SnPb3STeSe2 (Pmm2)
functional: GGA-PBEsol
transverse speed of sound in a polycrystal: 1.728 km/s
elastic Debye temperature: 187.2 K

ZrTeS<sub>4</sub> (P2/m)
functional: HSE06+D3
remark: without LO-TO splitting
highest zone-center phonon frequency: 328 cm-1

CaSnO<sub>3</sub> (R3c)
functional: r²SCAN
lowest optical phonon at the zone centre (negative if imaginary): 167.1 cm⁻¹

Y<sub>3</sub>GaSe<sub>2</sub> (Immm), (001)-plane biaxial strain: -1%
functional: PET-OMAD-S (machine-learned potential)
remark: without LO-TO splitting
highest zone-center phonon frequency: 208 cm-1